Within r2SCAN, the scandium titanium zinc carbide ScTi₂ZnC [P4/mmm, no. 123] is found to have an EFG tensor eigenvalue Vzz for Sc of -8.51 ×10²¹ V/m², an asymmetry parameter of the electric field gradient at Sc of 0.00, a magnitude of the Sc quadrupole coupling constant of 45.3 MHz, a highest ν_NQR(Sc) of 9.70 MHz, an EFG tensor eigenvalue Vzz for Ti of -13.6 ×10²¹ V/m² and an asymmetry parameter of the electric field gradient at Ti of 0.14.
Within HSE06, the rubidium strontium scandium chloride RbSrScCl₆ [P-31c, no. 163] is found to have a calculated band gap Eg of 5.89 eV.
Within r2SCAN+rVV10, the rubidium lanthanum magnesium telluride RbLaMgTe₃ [Cmcm, no. 63] is found to have an electron density-of-states effective mass of 0.72 m₀, a CB effective density of states at 300 K of 1.5e+19 cm^-3, a spacing of the two lowest CBs of 0.19 eV, a hole effective mass of 1.0 m₀, a hole density-of-states effective mass of 2.5 m₀ and a valence band effective density of states Nv at 300 K of 1e+20 cm^-3.
CaYPd₂ intermetallic [P4/mmm, no. 123] was studied in r2SCAN, where its closest Y–Pd contact distance equals 2.96 Å and its closest Ca–Pd contact distance equals 3.13 Å.
Rb2Cu(O2)Cl4 [I4/mmm] was studied in r2SCAN+rVV10 shifted to the HSE06 gap, where its absorption threshold for vertical transitions at α = 1 μm⁻¹ equals 3.91 eV, its calculated absorption onset energy minus bandgap equals 1.02 eV, its absorption threshold for vertical transitions at α = 10 μm⁻¹ equals 4.27 eV, its absorption coefficient at 589 nm from direct transitions equals 0.00 per μm and its ideal solar conversion efficiency of a 0.5 micron thick PV cell without phonon-assisted absorption equals 0.1 %.
Within r2SCAN, the titanium platinum phosphide TiPtP [P-62m, no. 189] is found to have an ε1 at 633 nm of 9.3 and a dielectric loss factor ε″ at 633 nm wavelength of 25.
Within r2SCAN+rVV10, CdCl2-type CdBr₂ is found to have a convex hull distance ΔE_hull of 0.0 meV atom⁻¹, a cohesive energy of 2.48 eV per atom and a ρ_calc of 5.24 g/cm³. In the lab, it shows a cohesive energy of 155 kcal/mol, or 2.24 eV per atom (total bonding energy per mole of formula units) and a density of 5.19 g/cm³ (298 K).
Within r2SCAN, the rubidium rhodium fluoride RbRhF₄ [I4/mcm, no. 140] is found to have an E_form of -2.26 eV per atom.